Calculated properties

r²SCAN predicts that an O atom (bonded to 2 Ga and 1 Zn; 2.32 Å from the defect) at an O vacancy holding one H (charge -1; as H on metal; the missing O was bonded to 3 In and 1 Ga; nearest metals In at 1.6 Å, In at 1.8 Å, In at 2.2 Å, Zn at 3.5 Å and Ga at 3.6 Å) in am-InGaZnO4 (remark: such values missed their lab check; a learned potential made the glass; metals trap two of the electrons, and in HSE06 such forms are almost never as stable as charge +1) has a ¹⁷O quadrupole coupling constant (C_Q) of 5.63 MHz and an asymmetry parameter of the nuclear quadrupole interaction of 0.27.